Calculated properties

hexagonal La₃NbSb₅ (space group P6₃/mcm, #193) was studied in r2SCAN+rVV10, where its formation energy of the most stable exchange antisite pair equals 3.03 eV. Within DFT-r2SCAN, orthorhombic BaYCuSe₃ (space group Cmcm, #63) is found to have a formation energy of the most stable exchange antisite pair of 2.40 eV. orthorhombic CuCdAlTe₃ (space group C222₁, #20) (elements: metals) was studied in DFT-HSE06, where its formation energy of the most stable exchange antisite pair equals 0.17 eV. Within DFT-r2SCAN, Fe6Co (space group R-3m) is found to have a formation energy of the most stable exchange antisite pair of -0.07 eV. cubic BiPdS (space group P2₁3, #198) was studied in r2SCAN+rVV10 (remark: another defect is cheaper), where its formation energy of the most stable exchange antisite pair equals 3.32 eV. Within DFT-r2SCAN, NaBiTe2 (space group R-3m) is found to have a formation energy of the most stable exchange antisite pair of 0.77 eV. Within r2SCANh, chalcopyrite ZnGeP2 (space group I-42d) (elements: metals) is found to have a formation energy of the most stable exchange antisite pair of 1.12 eV. tetragonal Ag₂MgSiTe₄ (space group I4̄2m, #121) was studied in DFT-r2SCAN, where its formation energy of the most stable exchange antisite pair equals 0.11 eV. tetragonal TlInTe2 (space group I4/mcm) was studied in r2SCAN+rVV10, where its formation energy of the most stable exchange antisite pair equals 1.29 eV. Within DFT-r2SCAN, tetragonal Fe₃Pt₂ (space group I4/mmm, #139) is found to have a formation energy of the most stable exchange antisite pair of 0.32 eV. trigonal MgZn₄O₅ (space group P3m1, #156) was studied in DFT-r2SCAN, where its formation energy of the most stable exchange antisite pair equals -0.05 eV. Within DFT-r2SCAN, orthorhombic Rb₃AgPb₄ (space group Pmmn, #59) (elements: metals) is found to have a formation energy of the most stable exchange antisite pair of 1.09 eV.